Computed values

* AlOF (Pnma): r²SCAN+rVV10 formation energy from the elements -3.54 eV atom⁻¹
* rubidium scandium fluoride RbScF₄ (Ima2): r²SCAN formation energy from the elements -3.86 eV atom⁻¹
* Be₅Cu₉AgSi₅Te₂₀ (I4̄): r²SCAN+rVV10 formation energy from the elements -0.17 eV atom⁻¹
* barium carbide BaC₂ (P4₂/mnm): r²SCAN formation energy from the elements -0.03 eV atom⁻¹ [observed: BaC2 (I4/mmm): formation enthalpy -74.9 kJ/mol (298.15 K)]